First-principles data

When the etch step (*O)2SiF2 + Cl2(g) → (*O)SiClF2 + *OCl (Cl2 breaking the Si-O back bond) on F-covered amorphous SiO₂ (4.1 F atoms/nm²) (Si site, starting bonds (Å): F 1.56, F 1.58, O 1.60, O 1.61, cell 1.45 nm²) is calculated with transition-state theory on ωB97M-V//r2SCAN+rVV10 (remark: r2SCAN+rVV10 missed its lab check on barriers; a lower path may exist; one patch of a glass that a learned potential made; one site of one small amorphous model; the surface is metastable, as it has a lower form), the log10 of the rate per vacant site in s⁻¹ for barrier crossing from the gas phase, 1 Torr and 25 °C is -51.7, the log10 of the rate per vacant site in s⁻¹ for barrier crossing from the gas phase, 1 Torr and 250 °C is -28.4, the log10 of the rate per vacant site in s⁻¹ for barrier crossing from the gas phase, 1 Torr and 600 °C is -15.9, the log10 of the rate constant (s⁻¹) from the adsorbed state at 25 °C is -47.6, the log10 of the rate constant (s⁻¹) from the adsorbed state at 250 °C is -21.9 and the log10 of the rate constant (s⁻¹) from the adsorbed state at 600 °C is -8.3.